Calculated properties

Ga3Al2As4Sb (R3m, rhombohedral), (11-20) slab, 6.1 Å thick by vdW-DF-cx (remark: doubtful: it includes the strain energy of another functional's geometry) -> specific surface energy 0.8 J/m²
body-centered cubic potassium, (001) slab, 15.6 Å thick by r2SCAN+rVV10 (remark: doubtful: it includes the strain energy of another functional's geometry) -> specific surface energy 0.1 J/m²; vs measured: K (bcc, Im-3m): mean surface energy 0.149 J/m²
Ta2NbC3 (P-3m1), (10-10) surface, 5.4 Å film by SevenNet-0 (machine-learned potential) -> specific surface energy 3.2 J/m²
PdAl2 (Fm-3m), (111) surface, 13.7 Å film by PET-OMAD-S (machine-learned potential) -> specific surface energy 1.1 J/m²
Pd (Fm-3m), (001) surface, 11.7 Å film by DFT-r2SCAN -> specific surface energy 1.8 J/m²; vs measured: Pd (fcc, Fm-3m): mean surface energy 2.1 J/m²
In2AlPSb2 (Cm, monoclinic), (010) slab, 4.4 Å thick by DFT (LDA) (remark: doubtful: it includes the strain energy of another functional's geometry) -> specific surface energy 0.5 J/m²
AgIn (C2/m, monoclinic), (100) slab, 14.3 Å thick by DFT-PBEsol (remark: doubtful: the cells may differ in a second way, such as a distortion that only some of them made, so their differences needn't come from the stated change) -> specific surface energy 0.6 J/m²
LiFeP (P4/nmm, tetragonal), (100) slab, 3.6 Å thick by PET-OMat-S (machine-learned potential) -> specific surface energy 1.4 J/m²